First-principles data

HISS predicts that V_O near the orthorhombic Hf₀.₅Zr₀.₅O₂(100)/amorphous Al₂O₃ interface (at a depth of 3.9 Å in amorphous Al₂O₃ from interface 2, 3-fold coordinated by Al) (remark: one site in one model; a metastable level in HSE06; not converged with the cell's size; the same calculation in HSE06 missed its lab check) has a (+1/0) charge transition level above the VBM of orthorhombic Hf₀.₅Zr₀.₅O₂ of 4.20 eV.
r2SCAN+rVV10 predicts that an O atom (bonded to Si and Ti of the surface) of reacted Co(CO)3(NO) (split into C3CoO3 (on Si and Ti), N (on Si and Ti) and O (on Si and Ti)) on clean C54 TiSi₂(001) surface (adsorption density 0.64 nm⁻²) (remark: the thin slab distorts; the surface is metastable, as it has a lower form; other products may be lower) has a length of the O-Si bond to the substrate of 1.67 Å, a length of the O-Ti bond to the substrate of 1.86 Å and a z coordinate relative to the highest non-hydrogen atom of the slab without adsorbate of 1.3 Å.
G0W0@ωB97X-D3(BJ)//ωB97X-D3(BJ) gives gaseous Sb(tBu)Cl2 (name: (tert-butyl)dichloroantimony) (remark: not checked against measurements) a negative of the energy of occupied level 8 relative to vacuum, counted from the highest, degenerate levels grouped of 13.3 eV, a negative of the energy of occupied level 9 relative to vacuum, counted from the highest, degenerate levels grouped of 13.5 eV, a negative of the energy of occupied level 10 relative to vacuum, counted from the highest, degenerate levels grouped of 14.2 eV, a negative of the energy of occupied level 11 relative to vacuum, counted from the highest, degenerate levels grouped of 15.5 eV, a negative of the energy of occupied level 12 relative to vacuum, counted from the highest, degenerate levels grouped of 15.6 eV and a negative of the energy of occupied level 13 relative to vacuum, counted from the highest, degenerate levels grouped of 17.4 eV.
HISS predicts that interstitial oxygen near the SiO₂/Si(111) heterointerface (d = 0.6 Å into Si, interface 1, q = 0: bonded to 2 Si, q = -2: bonded to 2 Si, EF at VBM of Si, referenced to O₂ molecules) (remark: one site in one model; its rebonding leaves an atom further out short of a bond; not checked against measurements) has a formation energy (q = -1) of 0.06 eV.